Computed values

## Ga1 Ni3 in No. 139
AM05 results
average Fermi velocity: 1.833 10⁵ m/s

## MnPd in P4/mmm, at 6 GPa
rVV10 results
remark: not the ground state
average Fermi velocity: 5.104 10⁵ m/s
spin polarisation of the electronic states near the Fermi level: -46.86 %
largest on-site spin moment: 3.904 μ_B
expt.: MnPd (CuAuI type, P4/mmm) at ambient pressure: ordered moment 4.4 μB (for Mn, 298 K, neutron diffraction)

## Sb in R-3m
MGGAC results
remark: doubtful
average Fermi velocity: 5.494 10⁵ m/s

## Ag1 Cu1 in No. 51
AM05 results
remark: doubtful
average Fermi velocity: 9.319 10⁵ m/s

## N2 Nb1 Zr1 in No. 187, on the lattice of HfZrN2
PBEsol+SOC results
remark: doubtful
average Fermi velocity: 4.007 10⁵ m/s

## B2 Hf1 W1 in No. 38
DFT-LDA results
remark: doubtful
average Fermi velocity: 4.783 10⁵ m/s

## L12-ordered Cu3Ag
DFT-LDA results
remark: doubtful
average Fermi velocity: 8.786 10⁵ m/s

## Au3 Ni1 in No. 139
revTPSS results
average Fermi velocity: 5.176 10⁵ m/s

## Rh1 Te1 Zn1 in No. 216
vdW-DF2 results
average Fermi velocity: 5.198 10⁵ m/s

## Au1 Ir3 in No. 139, on the lattice of Ir3Rh
rMS-RPBEl results
remark: doubtful
average Fermi velocity: 4.278 10⁵ m/s

## Ir2 Mo1 in No. 191, on the lattice of MoNi2
TPSS results
remark: doubtful
average Fermi velocity: 6.728 10⁵ m/s

## Pd1 Te2 in No. 164, +0.75% shear strain between [0001] and [1-100]
r2SCAN meta-GGA results
remark: doubtful
average Fermi velocity: 6.247 10⁵ m/s